Calculated properties

r2SCAN+rVV10 run on polar o-phase (Pca21) HfO2 containing uncompensated O vacancies at a site concentration of 1.56%, clamped to the polar phase's (111) plane at +2% biaxial strain, in its own lowest orientation, Hf32O63 cell finished: effective coordination number of hafnium = 6.6, mean Hf bond length = 2.140 Å, effective coordination number of oxygen = 3.4, mean O bond length = 2.140 Å
r2SCAN+rVV10 run on vacancy-compensated N-doped Hf0.5Zr0.5O2 (monoclinic, P21/c) with 6.25% N on anion sites and 3.12% vacancies on O sites, stress-free, one quasi-random Hf16Zr16O58N4 cell finished: effective coordination number of hafnium = 6.6, mean Hf bond length = 2.131 Å, effective coordination number of zirconium = 6.5, mean Zr bond length = 2.137 Å, effective coordination number of oxygen = 3.4, mean O bond length = 2.134 Å
r2SCAN+rVV10 run on Pbca-HfO2 (antipolar orthorhombic polymorph), clamped to the polar phase's (001) plane at -1% biaxial strain, in its own lowest orientation finished: effective coordination number of hafnium = 6.9, mean Hf bond length = 2.128 Å, effective coordination number of oxygen = 3.5, mean O bond length = 2.126 Å
r2SCAN+rVV10 run on t-Hf0.5Zr0.5O2 (P42/nmc) with 3.12% N on the anion sites and 1.56% compensating O vacancies (per O site), stress-free, one quasi-random Hf16Zr16O61N2 cell finished: effective coordination number of hafnium = 6.6, mean Hf bond length = 2.138 Å, effective coordination number of zirconium = 6.7, mean Zr bond length = 2.160 Å, effective coordination number of oxygen = 3.4, mean O bond length = 2.148 Å
r2SCAN+rVV10 run on monoclinic (P21/c) Hf0.5Zr0.5O2, clamped to the polar phase's (001) plane at -2% biaxial strain, in its own lowest orientation, one quasi-random Hf16Zr16O64 cell finished: effective coordination number of hafnium = 6.7, mean Hf bond length = 2.110 Å, effective coordination number of zirconium = 6.7, mean Zr bond length = 2.121 Å, effective coordination number of oxygen = 3.4, mean O bond length = 2.115 Å
r2SCAN+rVV10 run on polar o-phase (Pca21) Hf0.5Zr0.5O2 containing uncompensated O vacancies at a site concentration of 1.56%, (001) film at -2% biaxial strain, one quasi-random Hf16Zr16O63 cell finished: effective coordination number of hafnium = 6.8, mean Hf bond length = 2.117 Å, effective coordination number of zirconium = 6.5, mean Zr bond length = 2.126 Å, effective coordination number of oxygen = 3.4, mean O bond length = 2.119 Å
r2SCAN+rVV10 run on periodic (110) heterostructure of alternating SrTiO3 and SrHfO3 perovskite layers, 1 and 1 cation planes in turn, stress-free, space group P21 (remark: not checked against measurements) finished: Hf effective coordination number = 6, maximum Hf displacement from the ideal position = 0.03 Å, mean titanium–ligand distance = 1.936 Å, minimum bond length around Ti = 1.822 Å, Ti effective coordination number = 5.3, maximum Ti displacement from the ideal position = 0.18 Å
r2SCAN+rVV10 run on monoclinic Hf0.75Zr0.25O2 (P21/c) missing 3.12% of its O atoms, with the resulting vacancies uncompensated, stress-free, one quasi-random Hf24Zr8O62 cell finished: effective coordination number of hafnium = 6.7, mean Hf bond length = 2.127 Å, effective coordination number of zirconium = 6.0, mean Zr bond length = 2.135 Å, effective coordination number of oxygen = 3.4, mean O bond length = 2.129 Å
r2SCAN+rVV10 run on vacancy-compensated N-doped Hf0.5Zr0.5O2 (monoclinic, P21/c) with 9.38% N on anion sites and 4.69% vacancies on O sites, stress-free, one quasi-random Hf16Zr16O55N6 cell finished: effective coordination number of hafnium = 6.5, mean Hf bond length = 2.127 Å, effective coordination number of zirconium = 6.4, mean Zr bond length = 2.139 Å, effective coordination number of oxygen = 3.4, mean O bond length = 2.134 Å
r2SCAN+rVV10 run on perovskite phase of CaHfO3, (110) film at 0% biaxial strain, space group P-1 (remark: not checked against measurements) finished: Hf effective coordination number = 6, maximum Hf displacement from the ideal position = 0.00 Å, maximum O displacement from the ideal position = 0.62 Å
r2SCAN+rVV10 run on rutile cell of 8 TiO2 formula units in which hafnium replaces 1 of the titanium atoms, (101) film clamped to the lattice of MoO2, space group P1 (remark: not checked against measurements; for one orientation of the dopants) finished: Hf effective coordination number = 6, maximum Hf displacement from the ideal position = 0.02 Å, maximum O displacement from the ideal position = 0.14 Å
r2SCAN+rVV10 run on tetragonal (P42/nmc) Hf0.5Zr0.5O2 with uncompensated vacancies on 3.12% of the O sites, stress-free, one quasi-random Hf16Zr16O62 cell finished: effective coordination number of hafnium = 6.5, mean Hf bond length = 2.136 Å, effective coordination number of zirconium = 6.4, mean Zr bond length = 2.158 Å, effective coordination number of oxygen = 3.3, mean O bond length = 2.146 Å
r2SCAN+rVV10 run on orthorhombic Pca2₁ Hf0.25Zr0.75O2, stress-free, one quasi-random Zr24Hf8O64 cell finished: effective coordination number of hafnium = 6.8, mean Hf bond length = 2.134 Å, effective coordination number of zirconium = 6.8, mean Zr bond length = 2.146 Å, effective coordination number of oxygen = 3.4, mean O bond length = 2.142 Å
r2SCAN+rVV10 run on anatase TiO2 with 1 Hf for Ti in 8 formula units, (101) film at -2% biaxial strain, space group Cm (remark: not checked against measurements) finished: Hf effective coordination number = 5.9, maximum Hf displacement from the ideal position = 0.08 Å, maximum O displacement from the ideal position = 0.17 Å
r2SCAN+rVV10 run on polar o-phase (Pca21) HfO2 containing uncompensated O vacancies at a site concentration of 3.12%, clamped to the polar phase's (001) plane at 0% biaxial strain, in its own lowest orientation, Hf32O62 cell finished: effective coordination number of hafnium = 6.6, mean Hf bond length = 2.129 Å, effective coordination number of oxygen = 3.4, mean O bond length = 2.128 Å
r2SCAN+rVV10 run on perovskite SrHfO3 with 2 Y for Hf and 1 O vacancy in 8 formula units, lowest arrangement found, stress-free, space group Pm (remark: not checked against measurements) finished: Hf effective coordination number = 6, maximum Hf displacement from the ideal position = 0.04 Å, mean yttrium–ligand distance = 2.161 Å, minimum bond length around Y = 2.058 Å, Y effective coordination number = 4.9, maximum Y displacement from the ideal position = 0.11 Å